DFT results

AgCuPt2Mn4 (C222) (+2% (001) biaxial strain) was studied in DFT (PBEsol), where its volume equals 14.0 Å³/atom.

WSe3O12 (C2) (+2% uniaxial strain along [001]) was studied in HSE06 hybrid DFT, where its calculated smallest direct gap equals 1.521 eV, its energy relative to the unstrained cell equals 2.878 meV/atom and its uniaxial stress, positive in tension equals 5.184 GPa.

AuAg2Se2 (C2/m) was studied in PET-OMat-S (machine-learned potential) (remark: doubtful: it relaxed to a cell whose proportions differ from the given one's by over 8%), where its formation energy equals -0.05 eV/atom.

NaInBiH (P63mc) was studied in DFT (PBEsol), where its formation energy equals -0.10 eV/atom.

Within vdW-DF2, Mg6S5Se (C2/m) (remark: doubtful) is found to have a hole mass (harmonic mean over directions) of 0.509 m_e.

Within SevenNet-l3i5 (machine-learned potential), LaNaSi2O6 (P4/mmm) is found to have a bulk modulus of 172 GPa.

Within r2SCAN meta-GGA, Mg2Zn2Se3Te (C2) is found to have a mean electron effective mass of 0.18 m_e.

CrUBa2O6 (P4/mmm) (ordered, space group P4/mmm, 33% unlike pairs) was studied in PBEsol+U, where its net magnetic moment equals 0.40 μB/atom.

Within HSE06 hybrid DFT, silica (P21/c) (-2.25% (100) biaxial strain, out-of-plane dimension fixed) is found to have a mean electron effective mass of 0.56 m_e. In the lab, SiO2 (amorphous) shows an electron mass of 0.5 m_e (film, tunnelling effective mass, thermally grown thin oxide, Fowler-Nordheim tunnelling).

Within WC, Co2NiTi (P4/mmm) (under 2.5 GPa pressure) is found to have a density of states within about 0.2 eV of the Fermi level of 1.034 states/eV per atom, a mean Fermi velocity of 2.319 10⁵ m/s, a spin polarisation near the Fermi level of -32.30 % and a largest spin moment on one atom of 0.779 μB.

ordered Sn0.5Ge0.5Se2 (P-42c) was studied in HSE06 hybrid DFT, where its mean electron effective mass equals 0.18 m_e.

Sr2Ca2SiGe (P-4m2) was studied in vdW-DF-C09 (remark: without LO-TO splitting), where its highest zone-center phonon frequency equals 221 cm-1.

Bi2ZnHf6 (P-62m) was studied in DFT (PBEsol) (remark: without LO-TO splitting), where its highest zone-center phonon frequency equals 258 cm-1.

Within WC, Pb4SbAsBr2 (I-4m2) (+4.5% (001) biaxial strain) is found to have a volume of 34.1 Å³/atom.

Within r2SCAN meta-GGA, ZnCr2C (R-3m) is found to have a density of states within about 0.2 eV of the Fermi level of 0.882 states/eV per atom and a mean Fermi velocity of 2.697 10⁵ m/s.

PtRh5 (P-62m) was studied in HSE06 hybrid DFT, where its formation energy equals 0.11 eV/atom.